Simulation summary

Calculations on the (130) surface of W3NiB3 [Cmcm] with r2SCAN yield a H$_{2}$S adsorption energy ΔE$_{ads}$ in the molecular state from r2SCAN of -1.30 eV. With r2SCAN, we obtain for the (110) Th$_{3}$Ni$_{3}$Sn$_{4}$ surface [I$\bar{4}$3d] a H$_{2}$S adsorption energy ΔE$_{ads}$ in the molecular state from r2SCAN of -0.82 eV.